DFT results

At the r2SCAN+rVV10 level, the etch reaction ZnF2(s) + NH3(g) → ZnF2(NH3)(g) of bulk ZnF2 [P42/mnm] shows an overall ΔE per removed atom of 1.87 eV. At the HSE06 + a hydrogenic model with r2SCAN's band mass level, the As_i defect in rutile tin dioxide [No. 136] (remark: a lower state may be missing; the host's gap may be too narrow; the guest may have taken a host atom's site; this method missed its lab check) shows a (3+/2+) CTL above the VBM of 2.64 eV and a (3+/2+) CTL below the CBM of 0.22 eV. According to HSE06 + transition-state theory with a kT/h prefactor, an N dangling bond (backed by two Si) near the interface of Si3N4 on Si(001) (1.6 Å into the amorphous Si3N4 from interface 2, total charge 0, reaction: N-H → bare N + H in a nearby bond) (remark: one path at one site in one model; not checked against measurements) has a log10(kf/s⁻¹) with zero-point energy correction at 125 °C of -25.0 and a log10(kf/s⁻¹) with zero-point energy correction at 400 °C of -9.3. According to r2SCAN+rVV10, Te-substituted Pca2₁ ZrO2, 3.12% of cation sites (stress-free, one quasi-random Zr31TeO64 cell, single domain, axis 1 the long one and 3 along the polarization as counted from fluorite) (remark: not checked against measurements) has a piezoelectric strain constant d33 of -2.1 pm/V, a piezoelectric strain constant d31 of -2.7 pm/V, a piezoelectric strain constant d32 of -2.8 pm/V, a piezoelectric strain constant d15 of -2.8 pm/V, a piezoelectric strain constant d24 of 8.3 pm/V and a piezoelectric strain coefficient d33,f of a laterally clamped film, along c of -3.90 pm/V. At the r2SCAN + T-matrix and Boltzmann transport level, the Mo_Ge defect in diamond-cubic germanium [No. 227] (neutral, 2 unpaired electrons, 1e20 defects/cm³) (remark: this method missed its lab check; leaves out scattering by the defect's spin or reorientation) shows a mean rate of pure mass-difference scattering of phonons by defects at 0.5 THz of 0.0011 ns⁻¹, a mean rate of pure mass-difference scattering of phonons by defects at 1 THz of 0.022 ns⁻¹, a mean rate of pure mass-difference scattering of phonons by defects at 1.5 THz of 0.17 ns⁻¹, a mean rate of pure mass-difference scattering of phonons by defects at 2 THz of 1.6 ns⁻¹, a mean rate of pure mass-difference scattering of phonons by defects at 3 THz of 2.7 ns⁻¹ and a mean rate of pure mass-difference scattering of phonons by defects at 4 THz of 1.0 ns⁻¹. According to ωB97M-V//ωB97X-D3(BJ), gaseous TiCpCl (name: chloro(cyclopentadienyl)titanium) (remark: the singlet is spin-contaminated, so the true gap is probably about twice this) has a singlet–triplet electronic energy gap (ES − ET) of 0.31 eV. At the RPBE on rescaled r2SCAN geometries level, cubic CoSi2 (cobalt disilicide) [No. 225] (remark: not checked against measurements) shows an area-normalised bulk conductance in the ballistic limit ([011] direction, 300 K) of 0.783 ×10¹⁵ S/m². At the r2SCAN ΔSCF on HSE06 geometries level, an O atom (bonded to 2 In at 2.09 to 2.10 Å and 1 Hf at 2.16 Å; 4.0 Å from the defect's centre; 1.4 Å into the amorphous In2O3 from the interface) at an O vacancy with added 2 F (charge 0; 0.8 Å into the amorphous In2O3 from the interface) in a stack of amorphous HfO2/amorphous In2O3 heterostructure (remark: atoms' shifts narrowly missed their lab check; one small model of the interface) shows an O 1s core-electron binding energy shift (ΔCEBE), zeroed at the interior average of the amorphous In2O3 film without the defect of -0.04 eV. At the r2SCAN meta-GGA level, the S_O defect in monoclinic zirconia [No. 14] (in its lowest form at each charge) (remark: not checked against measurements) shows a defect relaxation volume for q = 0 of 1.5 Å^3, a slope of the defect formation energy versus biaxial strain in the (001) plane (tensile positive) for charge state 0 of -269 meV/% and a strain derivative of the defect formation energy under uniaxial tension along [100], charge state 0 of 8 meV/%. According to HSE06 on r2SCAN geometries, an O atom (bonded to 3 In; to 4 In without the defect; 3.66 Å from the defect) at interstitial H (charge +1; as a hydroxyl; nearest metals In at 2.5 Å, In at 2.6 Å, In at 2.7 Å, In at 2.7 Å and In at 2.7 Å) in am-In2O3 (remark: such values missed their lab check; a learned potential made the glass) has a ¹⁷O C_Q of 5.67 MHz. According to LAK + Boltzmann transport with a constant mean free path, tetragonal Pd5SnSi [No. 123] (r2SCAN structure) (remark: the same calculation in r2SCAN missed its lab check) has an apparent carrier density 1/(e·abs(⟨RH⟩)) at 295 K of 1.64 ×10²² cm⁻³ and a ratio of Hall mobility to mean free path (in nm) at 295 K of 1.44 cm²/Vs. At the CCSD(T)//ωB97X-D3(BJ) level, the gas-phase dissociative ionization e⁻ + AsCl2Br → AsCl2⁺ + Br + 2 e⁻ (remark: not checked against measurements) shows a thermochemical onset at 0 K of 11.14 eV.